{"formula": "α-cristobalite SiO2(101) surface with 4.9 single silanol groups per nm²", "case": "C atom (in C10H24N3W; bonded to 3 H and C; one of 6 alike) of the adsorbed product of the step O-H* + W(NtBu)2(NMe2)2 → O-W(NtBu)2(NMe2)* + HNMe2, adsorbed at an areal density of 0.61/nm²", "xc": "r2SCAN ΔSCF on r2SCAN+rVV10 geometries", "remark": "not checked against measurements; the product may have lower forms", "core-level C 1s binding-energy shift (relative to C bonded to 3 H and C in gaseous W(NtBu)2(NMe2)2) [eV]": -0.01, "initial-state part of the C 1s shift (relative to C bonded to 3 H and C in gaseous W(NtBu)2(NMe2)2) [eV]": 0.52, "final-state (screening) part of the C 1s shift (relative to C bonded to 3 H and C in gaseous W(NtBu)2(NMe2)2) [eV]": -0.53}
{"formula": "adsorbed CH3N(CH2)CH3 on Al/Rh-terminated RhAl(110)", "xc": "rev-vdW-DF2", "remark": "this method missed its lab check", "E_f [CH4(g)/NH3(g)/H2(g) reference] [eV]": 2.08}